{"formula": "orthorhombic ordered W0.5Mo0.5N", "sg": "#25", "xc": "rSCAN", "remark": "doubtful: it includes the strain energy of another functional's geometry", "heat of formation [eV/atom]": -0.36}
{"formula": "monoclinic Zr2HfSnTe8", "sg": "#10", "xc": "DFT (PBEsol)", "remark": "doubtful: it includes the strain energy of another functional's geometry", "heat of formation [eV/atom]": -0.61}
{"formula": "orthorhombic MgSc2SnO6", "sg": "#44", "xc": "DFT (r2SCAN)", "heat of formation [eV/atom]": -2.93}
{"formula": "orthorhombic ScTaO4", "sg": "#36", "xc": "DFT (r2SCAN)", "remark": "doubtful: it includes the strain energy of another functional's geometry", "heat of formation [eV/atom]": -3.36}
{"formula": "cubic Ba2PtCdC6", "sg": "#225", "xc": "MACE-MPA-0 (machine-learned potential)", "heat of formation [eV/atom]": 1.83}
{"formula": "As5SbSe2Te7", "sg": "P3m1", "xc": "rVV10", "heat of formation [eV/atom]": -0.03}
{"formula": "GeSb2Se2Te2", "sg": "R-3m", "xc": "rVV10", "heat of formation [eV/atom]": -0.05}
{"formula": "tetragonal WS3", "sg": "#129", "xc": "rVV10", "remark": "doubtful: it includes the strain energy of another functional's geometry", "heat of formation [eV/atom]": -0.19}
{"formula": "hexagonal ordered W0.5Mo0.5S2", "sg": "#187", "xc": "rSCAN", "remark": "doubtful: it includes the strain energy of another functional's geometry", "heat of formation [eV/atom]": -0.98}
{"formula": "cubic CsKAgAuCl6", "sg": "#216", "xc": "DFT (r2SCAN)", "heat of formation [eV/atom]": -1.23}
{"formula": "CdGeSe2", "sg": "P4mm", "xc": "r²SCAN+rVV10", "heat of formation [eV/atom]": -0.09}
{"formula": "trigonal Sr3FeNb2O9", "sg": "#164", "xc": "PBE+U", "heat of formation [eV/atom]": -3.02}